- near-interface Al vacancy in Al<sub>2</sub>O<sub>3</sub>/Al<sub>0.25</sub>Ga<sub>0.75</sub>N(0001), 6.0 Å deep in Al<sub>0.25</sub>Ga<sub>0.75</sub>N from interface 1, the Ga-polar (0001) face of Al<sub>0.25</sub>Ga<sub>0.75</sub>N in contact with Al<sub>2</sub>O<sub>3</sub>, 4-fold N coordinated: DFT (r2SCAN) (remark: one site in one model; a metastable level in HSE06; the defect moves or rebonds away from this site; a broken-symmetry spin state; the same calculation in HSE06 missed its lab check) transition level above valence band of Al0.25Ga0.75N (+2/+1) 0.28 eV
- V_N–Cl complex near the Si<sub>3</sub>N<sub>4</sub>/polar Al<sub>0.25</sub>Ga<sub>0.75</sub>N interface, 1.2 Å on the a-Si<sub>3</sub>N<sub>4</sub> side of interface 1, Al<sub>0.25</sub>Ga<sub>0.75</sub>N(0001) metal face: TASK (remark: one site in one model; a metastable level in HSE06; the same calculation in HSE06 missed its lab check) transition level above valence band of Al0.25Ga0.75N (+2/+1) 3.35 eV